Computed values

| Crystal | Space group | Case | Theory | Remark | Result |
|---|---|---|---|---|---|
| ZnNi₂Ge | Fm-3m | - | r²SCAN | - | strongest Raman line 148 cm-1 |
| CuGe₂P₃ | Cc | - | r²SCAN | - | nearest neighbours (Cu–P) 2.25 Å; nearest neighbours (Ge–P) 2.30 Å |
| Ca2SnSe3 | P-3m1 | - | r2SCAN and r2SCAN+rVV10 | - | static dielectric constant 29.5 |
| half-Heusler SnIrNb | - | temp. 600 K | r²SCAN | - | frequency below which heat is carried (50%) 69 cm-1; frequency below which heat is carried (90%) 167 cm-1 |
| Ir₂LaAs₂ | P4/nmm | - | r²SCAN | - | percent change of axes for 1 percent of volume (a) 0.37; percent change of axes for 1 percent of volume (c) 0.27 |
| BaCu₄TiO₁₇P₄ | P42₁2 | - | r²SCAN | without LO-TO splitting | highest zone-center phonon frequency 1158 cm-1 |
| MgV3O9 | C2/c | - | r²SCAN | - | volume 15.9 Å³/atom |
| Bi4SeS5 | C2/m | - | r2SCAN + spin-orbit coupling | The undoped crystal's own electrons and holes change the coefficient by 10 μV/K or more up to 10¹⁸ per cm³ at 300 K, up to 10²⁰ at 600 K and up to 10²⁰ at 900 K, and the second set's often at heavier doping and lower temperature too. Those values, of which some even have their sign reversed, hang on the gap, and on giving electrons and holes the same relaxation time. r2SCAN usually makes a gap too narrow. HSE06 gives these bands a gap of 0.44 eV | undoped conductivity over relaxation time (300 K) 0.045 ×10¹⁸ per Ω m s; undoped conductivity over relaxation time (600 K) 1.3 ×10¹⁸ per Ω m s; undoped conductivity over relaxation time (900 K) 4.9 ×10¹⁸ per Ω m s |
| BaSb | P-62m | electrons | HSE06 + spin-orbit coupling | - | Seebeck coefficient at 600 K (doping 1e+18 per cm³) -505 μV/K; Seebeck coefficient at 600 K (doping 1e+19 per cm³) -342 μV/K; Seebeck coefficient at 600 K (doping 1e+20 per cm³) -174 μV/K; Seebeck coefficient at 600 K (doping 1e+21 per cm³) -72 μV/K |
| ZnBa₂O₃ | C2/c | O 1s XPS peak, reference: IrO2, in space group 136 | r²SCAN | - | binding energy from the valence band top 527.77 eV; binding energy shift -2.23 eV; initial state part of the shift -3.48 eV; screening part of the shift 1.25 eV |
| Cu3Au-type Cu₃Pd | - | - | r²SCAN | - | phonon-limited resistivity at 300 K 2.8 μΩ cm |
| ZnCu₂SiSe₂S₂ | Fmm2 | - | r²SCAN | signs depend on the cell's orientation | piezoelectric strain coefficient (d15) -0.4 pC/N; piezoelectric strain coefficient (d24) 1.8 pC/N; piezoelectric strain coefficient (d31) -0.6 pC/N; piezoelectric strain coefficient (d32) 0.4 pC/N; piezoelectric strain coefficient (d33) 1.6 pC/N |